Calculated properties

r2SCAN+rVV10 gives trigonal Ir<sub>4</sub>S<sub>8</sub>Zr [#164] a density ρ of 7.71 g/cm^3 and a crystal binding energy relative to isolated atoms of 5.37 eV/atom.